First-principles data

- Ti4InC2O in P-6m2: HISS (remark: without LO-TO splitting) top optical phonon 698 cm-1